Calculated properties

KHgS [C2/m, no. 12]
functional: DFT (PBEsol)
formation energy per atom: -0.68 eV/atom